| compound | symmetry | case | theory | remark | maximum zone-center phonon frequency (no LO-TO splitting) [cm-1] |
|---|---|---|---|---|---|
| KLuSe2 | No. 164 | - | r2SCAN+D3(BJ) | without LO-TO splitting | 187 |
| YAuGe | No. 186 | - | GGA-PBEsol | without LO-TO splitting | 201 |
| V2CPb | No. 194 | - | HISS | without LO-TO splitting | 693 |
| HfMoS2Te2 | No. 156 | - | r2SCAN+rVV10 | without LO-TO splitting | 380 |
| cubic rubidium tantalate | - | - | DFT-LDA | without LO-TO splitting | 510 |
| ordered BaGa0.5Al0.5 | No. 160 | - | GGA-PBEsol | without LO-TO splitting | 297 |
| YBr2Cl | No. 1 | fixed ScBr2Cl cell | rVV10 | without LO-TO splitting | 278 |
| BaPb3Se4 | Cmmm | - | BEEF-vdW | without LO-TO splitting | 145 |
| CuBiW2O8 | No. 1 | - | HSEsol | without LO-TO splitting | 936 |
| NaCuC2 | No. 123 | - | SevenNet-l3i5 (machine-learned potential) | without LO-TO splitting | 1942 |
| NbPd2Al | No. 123 | under 6 GPa | MACE-MPA-0 (machine-learned potential) | without LO-TO splitting | 320 |
| BaMg3Se4 | No. 194 | - | MACE-MPA-0 (machine-learned potential) | without LO-TO splitting | 291 |